First-principles data

compound	space group	case	functional	work function [eV]
Ru<sub>6</sub>ZnSi<sub>5</sub>(011) slab	No. 71	outermost layer Zn, subsurface Ru	r²SCAN	4.18